First-principles data

The reaction H(g) → H(surface) on initially unpassivated nickel (100) surface with hydrogen adsorbed to an areal density of 16.7 atoms/nm² (0.96 nm² cell) was studied in rev-vdW-DF2//r²SCAN+rVV10 (remark: r2SCAN+rVV10 missed its lab check; its electronic state is in doubt), where its mean reaction energy (from zero up to this coverage) equals -2.96 eV.
An O atom (bonded to 2 In, 1 Ga and 1 Zn at 1.82 to 2.29 Å) in amorphous In-Ga-Zn oxide (In:Ga:Zn = 3:1:2) (defect-free, quenched sample 6) was studied in r²SCAN with semicore states (remark: such values missed their lab check; a learned potential made the glass), where its quadrupole coupling C_Q of ¹⁷O equals 3.50 MHz.
Within r²SCAN+rVV10, a gain peak (mostly the C-H stretch of CH bonded to two C and Hf) in the infrared difference spectrum (after less before, reacting groups only, field normal to the surface, 20 cm-1 line width) of the step O-H* + Hf(MeCp)2Me(OMe) → O-Hf(MeCp)2(OMe)* + CH4 on SiO2(101) (α-cristobalite, 4.9 single silanols/nm²) (1.6 nm² cell) (remark: not checked against measurements; the product may have lower forms) is found to have an infrared intensity gained (per cell, as that of one line of the same height) of 2.2 km/mol.
Within transition-state theory with Eckart tunneling on PW6B95-D3(BJ)//ωB97X-D3(BJ), the gas-phase reaction Si(CH3)3(NHSi(CH3)3) + Si(OH)(CH3)(OSiH3)2 → Si(CH3)(OSiH3)2(OSi(CH3)3) + Si(CH3)3(NH2) (second reactant: a molecular model of a silanol beside a methyl; surface modeled: a low-k organosilicate) (remark: not checked against measurements) is found to have a log10 of the rate constant in cm³ molecule⁻¹ s⁻¹ (100 °C, high-pressure limit) of -26.9, a log10 of the rate constant in cm³ molecule⁻¹ s⁻¹ (200 °C, high-pressure limit) of -25.1, a log10 of the rate constant in cm³ molecule⁻¹ s⁻¹ (300 °C, high-pressure limit) of -23.9 and a log10 of the rate constant in cm³ molecule⁻¹ s⁻¹ (400 °C, high-pressure limit) of -23.1.
The reaction N-H* + HfCp2Cl2 → N-Hf(C5H5)2Cl* + HCl (HfCp2Cl2 = dichlorobis(cyclopentadienyl)hafnium) on AlN(0001), with NH2 on three in four of the top Al atoms and NH3 on the rest (1.00 nm² cell, gas at 10 Pa) was studied in transition-state theory on HSE06-D3(BJ)//r²SCAN+rVV10 (remark: r2SCAN+rVV10 missed its lab check on sticking probabilities; a higher saddle may lie on the way; an upper limit; crowded by its periodic images; the polar slab has an unscreened field), where its log10 of the net rate per site in s⁻¹, ignoring competing reactions (150 °C) equals -13.1, its log10 of the net rate per site in s⁻¹, ignoring competing reactions (250 °C) equals -10.7, its log10 of the net rate per site in s⁻¹, ignoring competing reactions (350 °C) equals -9.1 and its log10 of the net rate per site in s⁻¹, ignoring competing reactions (450 °C) equals -8.0.
Within HSE06, F at an interstitial site in tetragonal BaTiO3 (P4mm) (remark: the perfect host is probably unstable at 0 K; a lower state may be missing; the host's gap is unsure; the guest may have taken a host atom's site; this method missed its lab check) is found to have a transition level above valence band (+2/+1) of 0.69 eV and a transition level below conduction band (+2/+1) of 2.67 eV.
a parallel bilayer of PtS2 on H-MoTe2 in AbA BcA stacking (sites lettered from the bottom, anions in capitals, strained to a common lattice) was studied in optB86b-vdW (remark: not checked against measurements), where its valence band maximum relative to the vacuum above equals -5.524 eV and its conduction band minimum relative to the vacuum above equals -4.721 eV.
the reaction acac* + NH3* → Hacac* + NH2* on Ir(111) (Hacac: acetylacetone (enol), acac: acetylacetonate) was studied in rev-vdW-DF2 (remark: not checked against measurements), where its reaction energy (each species adsorbed separately) equals 0.41 eV.
Within CCSD(T)//PBE0-D3(BJ), the gas-phase reaction [AgBr]2 → 2 AgBr (remark: not checked against measurements) is found to have a dissociation enthalpy at 298 K of 185.7 kJ/mol.
An H atom (neighbours In at 1.88 Å (which has 5 O); nearest O at 2.68 and 2.91 Å) at an O vacancy holding two H (charge 0; as two H on metals; the missing O was bonded to 3 In and 1 Zn; nearest metals In at 1.9 Å, In at 2.5 Å, In at 2.5 Å, Zn at 2.6 Å and In at 3.6 Å) in a-In–Ga–Zn–O with cation ratio In:Ga:Zn = 5:1:3 was studied in HSE06 on r²SCAN geometries (remark: such values missed their lab check, which had only other elements; a learned potential made the glass), where its quadrupole coupling C_Q of ²H equals 0.035 MHz and its field-gradient asymmetry η equals 0.09.
Within r²SCAN+rVV10//rev-vdW-DF2, CH3N(CH3)CHCH2 adsorbed on the NiSi (010) facet terminated by nickel and silicon (b axis shortest, c axis longest) (remark: the same calculation in rev-vdW-DF2 missed its lab check) is found to have an adsorption energy (negative if bound) of -2.47 eV and a formation energy (against CH4(g), NH3(g) and H2(g)) of 2.51 eV.
Within transition-state theory on rev-vdW-DF2//r²SCAN+rVV10, the reaction [C5HF6O2]* + Ru(tmm)(CO)3 → [C5HF6O2]Ru(tmm)(CO)2* + CO (Ru(tmm)(CO)3 = tricarbonyl(trimethylenemethane)ruthenium) at a full inhibitor layer of hexafluoroacetylacetone (enol) (bound by Hhfac → C5HO2F6* + ½ H2; 2.7 per nm²) on clean copper (111) surface (1.48 nm² cell, gas at 10 Pa) (remark: not checked against measurements; an unconfirmed saddle; with estimated vibrations) is found to have a Arrhenius activation energy of the reaction from the adsorbed state (250 °C) of 2.23 eV, a log10 of the rate constant of the reaction from the adsorbed state in s⁻¹ (250 °C) of -8.5, a log10 of the reverse rate constant in s⁻¹ (250 °C) of 8.3 and a log10 of the reaction probability per collision (250 °C) of -24.1.